Relaxed structures from a DFT study of the reaction Sc(Me-amd)Cp2* + H* → ScCp2* + HMe-amd* on Al/Sc-terminated Al3Sc(111) precovered with 6.9 H per nm²

They can include metastable forms and reference structures, such as a clean host or a free molecule. Learned potentials proposed many of the starting structures, and made any amorphous part.

A slab (Al84H14Sc28), relaxed in rev-vdW-DF2 with the first 56 atoms held:
126
Lattice="15.3199 0 0 -7.66 13.2674 0 0 0 27.5" pbc="T T F"
Sc 0 0 6
Al 7.66 0 6
Al 2.736 0.948 6
Al 10.396 0.948 6
Sc 5.471 1.895 6
Al 13.131 1.895 6
Al 0.547 2.843 6
Al 8.207 2.843 6
Al 3.283 3.791 6
Sc 10.943 3.791 6
Al -1.641 4.738 6
Al 6.019 4.738 6
Sc 1.094 5.686 6
Al 8.754 5.686 6
Al -3.83 6.634 6
Al 3.83 6.634 6
Al -1.094 7.581 6
Sc 6.566 7.581 6
Al 1.641 8.529 6
Al 9.301 8.529 6
Sc -3.283 9.477 6
Al 4.377 9.477 6
Al -0.547 10.424 6
Al 7.113 10.424 6
Al -5.471 11.372 6
Sc 2.189 11.372 6
Al -2.736 12.32 6
Al 4.924 12.32 6
Al 6.019 0.316 8.364
Al 13.678 0.316 8.364
Al 1.094 1.264 8.364
Sc 8.754 1.264 8.364
Al 3.83 2.211 8.364
Al 11.49 2.211 8.364
Sc -1.094 3.159 8.364
Al 6.566 3.159 8.364
Al 1.641 4.107 8.364
Al 9.301 4.107 8.364
Sc 4.377 5.054 8.364
Al 12.037 5.054 8.364
Al -0.547 6.002 8.364
Al 7.113 6.002 8.364
Al 2.189 6.95 8.364
Sc 9.848 6.95 8.364
Al -2.736 7.897 8.364
Al 4.924 7.897 8.364
Sc 0 8.845 8.364
Al 7.66 8.845 8.364
Al -4.924 9.793 8.364
Al 2.736 9.793 8.364
Al -2.189 10.74 8.364
Sc 5.471 10.74 8.364
Al 0.547 11.688 8.364
Al 8.207 11.688 8.364
Sc -4.377 12.636 8.364
Al 3.283 12.636 8.364
Sc 12.031 0.643 10.723
Al -0.538 1.57 10.74
Sc 2.185 2.528 10.727
Al 4.917 3.481 10.733
Al 12.559 3.489 10.739
Sc 7.654 4.421 10.731
Al 10.396 5.357 10.73
Sc -2.184 6.337 10.727
Al 0.563 7.251 10.735
Sc 3.287 8.219 10.719
Al 6.032 9.145 10.739
Sc 8.76 10.111 10.72
Al 3.82 11.068 10.739
Sc -1.1 12.014 10.726
Al 6.588 12.026 10.741
Al 4.368 0.606 10.754
Al 7.129 1.564 10.757
Al 9.821 2.531 10.762
Al -0.015 4.438 10.772
Al 2.734 5.36 10.775
Al 5.487 6.311 10.773
Al 8.216 7.274 10.771
Al -4.373 8.197 10.772
Al -1.612 9.182 10.762
Al 1.085 10.13 10.767
Al -3.817 11.06 10.756
Al -5.992 12.949 10.81
Al 1.628 12.949 10.754
Sc 15.303 0.025 13.142
Al 10.299 0.957 13.129
Sc 5.46 1.897 13.055
Al 13.135 1.96 13.129
Al 0.469 2.882 13.133
Sc 10.901 3.777 13.117
Sc 1.085 5.71 13.138
Al 3.85 6.594 13.111
Sc 6.574 7.596 13.142
Al 1.613 8.574 13.119
Sc -3.248 9.457 13.101
Al 4.402 9.502 13.098
Al 7.066 10.448 13.124
Sc 2.23 11.387 13.125
Al 4.937 12.305 13.102
Al 2.784 0.943 13.204
Al 8.135 2.814 13.205
Al 3.323 3.769 13.201
Al -1.698 4.744 13.19
Al 5.978 4.696 13.212
Al 8.819 5.761 13.153
Al 11.476 6.623 13.2
Al -1.032 7.676 13.156
Al 9.361 8.563 13.186
Al -5.408 11.366 13.201
Al 7.646 0.017 13.316
Al -0.534 10.469 13.292
Al -2.748 12.327 13.314
H 13.521 0.38 14.146
H 1.132 1.42 14.138
H 11.468 2.057 14.127
H 1.634 3.985 14.141
H 9.154 4.167 14.135
H 7.243 5.916 14.138
H 2.306 7.069 14.136
H -2.625 7.795 14.134
H 4.788 7.947 14.136
H 7.702 9 14.149
H 2.826 9.676 14.136
H 8.215 11.564 14.136
H 3.416 12.746 14.128
H -0.664 6.123 14.155
